First-principles data

β-gallium(II) sulfide (scheme: MBD-FI, parts: layers) was studied in HSE06+TS (on r2SCAN+rVV10's structures), where its exfoliation energy in HSE06+TS equals 22.0 meV/Å².
Within HSE06+TS, Ge₃AsP₂ [C2/m] (scheme: MBD-FI, parts: layers) is found to have an exfoliation energy in HSE06+TS of 22.3 meV/Å².
VSe₅ [Cmcm] (scheme: MBD-FI, parts: layers) was studied in HSE06+TS (on r2SCAN+rVV10's structures), where its exfoliation energy in HSE06+TS equals 18.8 meV/Å².
Within HSE06+TS (on r2SCAN+rVV10's structures), niobium ditelluride (NbTe₂) [R3m] (scheme: MBD-FI, parts: layers) is found to have an exfoliation energy in HSE06+TS of 30.0 meV/Å².
Within HSE06+TS (on r2SCAN+rVV10's structures), Bi₂Sn₂Te₅ [P3̄m1] (scheme: MBD-FI, parts: layers) is found to have an exfoliation energy in HSE06+TS of 15.7 meV/Å².
Within HSE06+TS (on r2SCAN+rVV10's structures), 3R-molybdenum diselenide (scheme: MBD-FI, parts: layers) is found to have an exfoliation energy in HSE06+TS of 33.2 meV/Å².
AgNb2S4 [P3m1] (scheme: MBD-FI, parts: layers) was studied in HSE06+TS (on r2SCAN+rVV10's structures, with its gain from restacking), where its exfoliation energy in HSE06+TS equals 43.8 meV/Å².
MnGe₂I₆ [P3̄1m] (scheme: MBD-FI, parts: layers) was studied in HSE06+TS (on r2SCAN+U+rVV10's structures), where its exfoliation energy in HSE06+TS equals 12.3 meV/Å².
Within HSE06+TS (on r2SCAN+rVV10's structures), VS₃ [P2₁/m] (scheme: MBD-FI, parts: layers) is found to have an exfoliation energy in HSE06+TS of 27.7 meV/Å².
Within HSE06+TS (on r2SCAN+D4's structures), Bi₂OSe₂ [P4/nmm] (scheme: MBD-FI, parts: layers) is found to have an exfoliation energy in HSE06+TS of 32.6 meV/Å².
CuSbTe [C2/m] (scheme: MBD-FI, parts: layers) was studied in HSE06+TS (on r2SCAN+rVV10's structures), where its exfoliation energy in HSE06+TS equals 23.8 meV/Å².
PS [Pbcn] (scheme: MBD-FI, parts: layers) was studied in HSE06+TS (on r2SCAN+D4's structures, with its gain from restacking), where its exfoliation energy in HSE06+TS equals 15.9 meV/Å².